Calculated properties

Ca2CoNbO6 (space group P21/m) was studied in r2SCAN+U, where its CBM effective mass equals 20.00 m_0.
RbLiMnI4 (space group I-4) was studied in r2SCAN+U+rVV10, where its per-atom electron population of the occupied Rb(4p) states equals 6.0, its barycentre of the filled part of the Rb 4p band referenced to the valence band edge E<sub>v</sub> equals -9.91 eV, its per-atom electron population of the occupied Mn(3d) states equals 5.3, its barycentre of the filled part of the Mn 3d band referenced to the valence band edge E<sub>v</sub> equals -3.78 eV, its per-atom electron population of the occupied I(5p) states equals 5.6 and its barycentre of the filled part of the I 5p band referenced to the valence band edge E<sub>v</sub> equals -1.34 eV.
Within r2SCAN+rVV10, CsCe2CuSeS3 (space group No. 63) is found to have a m<sub>e</sub>* (DOS) of 0.99 m_0, an effective conduction band density of states (300 K) of 2.5e+19 cm⁻³, a spacing of the two lowest conduction bands in the spin channel of the CBM of 0.00 eV, a m<sub>h</sub>* (DOS) of 30 m_0, a hole effective density of states (Nv) at room temperature of 4.1e+21 cm⁻³ and an energy separation to the next valence band of the same spin of 0.00 eV.
IrMgSr<sub>2</sub>O<sub>6</sub> (space group Fm-3m) was studied in r²SCAN, where its shortest Ir–O distance equals 1.92 Å, its shortest Mg–O distance equals 2.02 Å and its shortest Sr–O distance equals 2.79 Å.